When a slab cut parallel to the (11-20) plane of CoNiGeSi3 (roughly 8 Å in thickness, outermost Co sites occupied by Pt) is calculated with DFT-PBE, the average distance from each atom to its closest neighbor is 2.359 Å, the thickness between the outermost atoms is 6.391 Å and the nearest-neighbour distance from a substitution site to the rest of the slab is 2.462 Å. When the (110) surface plane of stishovite (silicon(IV) oxide) in P42/mnm (slab thickness = 14.8 Å) is calculated with DFT-PBEsol, the average distance from each atom to its closest neighbor is 1.742 Å, the slab thickness d between the centres of the outermost atoms is 14.26 Å and the shortest nearest-neighbor distance is 1.673 Å. We ran DFT-PBEsol on the wurtzite zinc monoselenide(10-10) surface (slab thickness = 3.5 Å) and found that its average distance from each atom to its closest neighbor is 2.367 Å, its slab thickness d between the centres of the outermost atoms is 1.685 Å and its shortest nearest-neighbor distance is 2.367 Å. We ran DFT-PBEsol on the monoclinic Au3Cd2(001) surface in C2/m (slab thickness = 9.5 Å) and found that its average distance from each atom to its closest neighbor is 2.754 Å, its slab thickness d between the centres of the outermost atoms is 7.851 Å and its shortest nearest-neighbor distance is 2.721 Å. When the (10-10) surface plane of hexagonal tungsten mononitride (WN) in P63/mmc (slab thickness = 4.9 Å) is calculated with DFT-PBEsol, the average distance from each atom to its closest neighbor is 2.105 Å, the slab thickness d between the centres of the outermost atoms is 3.692 Å and the shortest nearest-neighbor distance is 2.105 Å. When a two-dimensional structure of ordered Sn0.5Ge0.5STe0.5Se0.5 is calculated with DFT-PBE, the average distance from each atom to its closest neighbor is 2.575 Å, the thickness between the outermost atoms is 3.970 Å, the a is 3.657 Å, the b lattice parameter is 12.98 Å, the mean Se–neighbor distance (3 nearest neighbors) is 2.608 Å and the mean Te–neighbor distance (3 nearest neighbors) is 2.922 Å. We ran DFT-PBEsol on the (10-10) surface of ScGaN2 in R-3m (4.5 Å film) and found that its average distance from each atom to its closest neighbor is 1.929 Å, its slab thickness d between the centres of the outermost atoms is 4.419 Å and its shortest nearest-neighbor distance is 1.755 Å. When the trigonal CoAl2(11-20) surface in P-3m1 (slab thickness = 5.5 Å) is calculated with DFT-PBEsol, the average distance from each atom to its closest neighbor is 2.364 Å, the slab thickness d between the centres of the outermost atoms is 4.271 Å and the shortest nearest-neighbor distance is 2.315 Å. We ran DFT-PBEsol on the tetragonal CrFeNiCu(110) surface in P4mm (slab thickness = 5.2 Å) (remark: doubtful) and found that its average distance from each atom to its closest neighbor is 2.426 Å, its slab thickness d between the centres of the outermost atoms is 3.501 Å and its shortest nearest-neighbor distance is 2.391 Å. When the monoclinic Sr2MgB2O6(100) surface in C2/m (slab thickness = 4.0 Å) is calculated with DFT-PBE, the average distance from each atom to its closest neighbor is 1.660 Å, the slab thickness d between the centres of the outermost atoms is 3.844 Å and the shortest nearest-neighbor distance is 1.372 Å. When a two-dimensional structure of tetragonal CuSnO2 in P4mm (layer number N = 1) is calculated with PBE+D3(BJ), the average distance from each atom to its closest neighbor is 2.021 Å, the thickness between the outermost atoms is 1.552 Å and the a is 3.821 Å. We ran DFT (r2SCAN) on the (111) surface of L12 Au3Ag in Pm-3m (7.0 Å film) and found that its average distance from each atom to its closest neighbor is 2.903 Å, its slab thickness d between the centres of the outermost atoms is 4.831 Å and its shortest nearest-neighbor distance is 2.895 Å. When the α-ThSi2-type lanthanum disilicide(100) surface (slab thickness = 6.4 Å) is calculated with DFT-PBEsol, the average distance from each atom to its closest neighbor is 2.584 Å, the slab thickness d between the centres of the outermost atoms is 4.335 Å and the shortest nearest-neighbor distance is 2.338 Å. We ran PBE+D3(BJ) on a sheet of Sb6STe8 in C2/m (2 layers) and found that its average distance from each atom to its closest neighbor is 2.981 Å, its thickness between the outermost atoms is 17.34 Å and its mean interlayer distance is 9.969 Å. We ran DFT-PBEsol on the orthorhombic Mn3Pd2Au(010) surface in Cmmm (slab thickness = 12.0 Å) and found that its average distance from each atom to its closest neighbor is 2.677 Å, its slab thickness d between the centres of the outermost atoms is 10.33 Å and its shortest nearest-neighbor distance is 2.632 Å. We ran DFT-PBEsol on the tetragonal ZrGa3(100) surface in I4/mmm (slab thickness = 5.8 Å) and found that its average distance from each atom to its closest neighbor is 2.725 Å, its slab thickness d between the centres of the outermost atoms is 3.908 Å and its shortest nearest-neighbor distance is 2.709 Å.